Simulation summary

rev-vdW-DF2 gives the reaction SiCl4* → SiCl3* + Cl* on Si-terminated tetragonal WSi2(112) precovered with 9.6 CO per nm² (1.24 nm² cell) (remark: the layer has a lower arrangement that the search missed; the barrier may be too high, as the path starts above the reactants' lowest state; the surface itself rearranges; counts from the reactant's rearranged layer; the top may be too high, as its layer is in a higher form than the reactant's; the search may have missed a lower arrangement of the layer; may include a further rebuilding of the surface; the layer is metastable; the barrier may be too low, as DFT didn't follow the whole path) a r(Cl···Si) of the scissile bond in the transition structure of 2.84 Å, a ν_imag of the transition state (magnitude, slab frozen) of 49 cm^-1, a q_ads(TS), net Bader charge of -0.40 e and a ZPVE correction to the forward barrier height of -0.04 eV. rev-vdW-DF2 predicts that the reaction SiH2Cl2* → SiH2Cl* + Cl* on Co/Si-terminated CoSi(100) precovered with 4.3 PF3 per nm² (1.17 nm² cell) (remark: the barrier may be too low, as DFT didn't follow the whole path) has a r(Cl···Si) of the scissile bond in the transition structure of 2.95 Å, a ν_imag of the transition state (magnitude, slab frozen) of 53 cm^-1, a q_ads(TS), net Bader charge of -0.41 e and a ZPVE correction to the forward barrier height of -0.03 eV.